Computed values

Calculations on the Σ = 5 (210) symmetric tilt boundary about [001] in fcc copper decorated with substitutional silicon (Si at one atom per 0.14 nm² of GB, loading along the GB normal at 0 K, no Poisson relaxation, 30-site bicrystal cell, narrowest dimension 3.6 Å, GB separation 12 Å, strain from clean bicrystal length L0, σ > 0 in tension) with r²SCAN yield a normal stress σ at a strain of 14.25% of 17.4 GPa and a normal stress σ at a strain of 18% of 12.8 GPa.

With r²SCAN, we obtain for Bi substituting for Au at the Σ7 (321)[-111] symmetric tilt grain boundary in fcc Au (one Bi atom per 0.32 nm² of boundary, pulled along its normal at 0 K with the lateral lattice held, 44-site bicrystal 5.1 Å across at its narrowest with boundaries 12 Å apart, strain counted from the clean bicrystal's length, tension positive) a normal stress σ at a strain of 12% of 4.9 GPa, a normal stress σ at a strain of 15% of 6.0 GPa and a normal stress σ at a strain of 18% of 5.7 GPa.

Calculations on the Σ3 (110) twist grain boundary in bcc Mo (laterally clamped tension normal to the boundary at 0 K, bicrystal with 39 sites, least width 2.7 Å, boundary spacing 15 Å, 450 eV energy cutoff, clean bicrystal length as gauge length, tension counted positive) with RPBE yield a normal stress σ at a strain of 18% of 36.5 GPa and a normal stress σ at a strain of 18.75% of 36.9 GPa.